Computed values

Formula & Symmetry & System & Method & Remark & Result \\
\hline
La8Cu2Au & C2/m & - & DFT-r2SCAN & - & modulus of the gold nuclear quadrupole coupling e²Qq/h 93.8 MHz; Au NQR frequency ν_NQR (highest line) 49.1 MHz \\
BaAuH2 & P2_1/c & - & DFT-r2SCAN & - & modulus of the gold nuclear quadrupole coupling e²Qq/h 1108 MHz; Au NQR frequency ν_NQR (highest line) 557 MHz \\
bismuth oxyselenide (101) (I4/mmm)/lead titanate (100) (P4mm) interface & - & - & r2SCAN+rVV10 with HSE06 band edges & this method missed its lab check & CBO (film − the substrate) -1.21 eV \\
MnIrAsO6 & P-31c & 193Ir Mössbauer parameters & DFT-r2SCAN & - & quadrupole splitting ΔEQ of Ir 0.29 mm/s; iridium electric field gradient (Vzz) 1.86 ×10²¹ V/m²; (Vxx − Vyy)/Vzz at the Ir site 0.00 \\
Pt2Ag3Au4 & C2/m & - & DFT-r2SCAN & - & platinum electric field gradient (Vzz) 2.73 ×10²¹ V/m²; (Vxx − Vyy)/Vzz at the Pt site 0.48 \\
TiGeSe3 & P-1 & - & DFT-HSE06 & - & largest absolute integrated magnetization in any Ti atomic sphere 0.82 μB \\
AgCoMnCl6 & P-31c & - & DFT-r2SCAN & - & Curie–Weiss temperature 99 K \\
Ag2SnGeS4 & Pmn21 & S vacancy, site 4b at 0.2 0.19 0.59 & DFT-HSE06 & further charges may be stable & E(0/2+) - E_VBM 0.29 eV; E_CBM - E(0/2+) 1.90 eV \\
La2Fe2In & Immm & - & r2SCAN + spin-orbit coupling & - & magnetocrystalline anisotropy constant 0.057 MJ/m³; magnetic anisotropy ΔE 0.021 meV per magnetic atom \\
LiAu2F8 & C2/m & - & r2SCAN+rVV10 shifted to the HSE06 gap & - & α_dir(589 nm) 22 per μm \\
Y3Zn2In & P4/mmm & - & DFT-r2SCAN & - & magnetic moment 0.00 μB/atom \\
LaYAu2Bi4 & P4mm & - & r2SCAN+rVV10 & - & gold electric field gradient (Vzz) -4.16 ×10²¹ V/m²; (Vxx − Vyy)/Vzz at the Au site 0.43; modulus of the gold nuclear quadrupole coupling e²Qq/h 55.1 MHz; Au NQR frequency ν_NQR (highest line) 28.4 MHz \\
SiTe2 & P2_1/c & - & r2SCAN + spin-orbit coupling & The undoped crystal's own electrons and holes change the coefficient by 10 μV/K or more up to 10¹⁸ per cm³ at 900 K, and the second set's often at heavier doping and lower temperature too. Those values hang on the gap, and on giving electrons and holes the same relaxation time. r2SCAN usually makes a gap too narrow. HSE06 gives these bands a gap of 1.17 eV & intrinsic Seebeck coefficient along the second most conductive axis at 900 K -45 μV K⁻¹; intrinsic S at T = 600 K along the principal axis with the smallest σ -47 μV K⁻¹ \\
C8H4K2O4 & P2_1/c & holes in the valence band & r2SCAN + spin-orbit coupling & The holes are so heavy that they may hop rather than move in bands, which the calculation assumes & maximum PF/τ at 300 K 7.5 ×10¹⁰ W/(m K² s); maximum PF/τ at 600 K 8.3 ×10¹⁰ W/(m K² s); maximum PF/τ at 900 K 8.4 ×10¹⁰ W/(m K² s) \\
CsAgOsBr6 & P312 & - & r2SCAN+rVV10 & - & average Bader volume of Cs 39.7 Å3; average Bader volume of Ag 20.0 Å3; average Bader volume of Os 15.5 Å3; average Bader volume of Br 36.4 Å3 \\
C11H17N3O4S & P-1 & - & r2SCAN+rVV10 shifted to the HSE06 gap & - & νd 10 \\